Calculated properties

Q: What does r2SCAN give for M-carbon (C) (C2/m)?
A: The average nearest-neighbor distance at the 4-coordinate C site is 1.547 Å.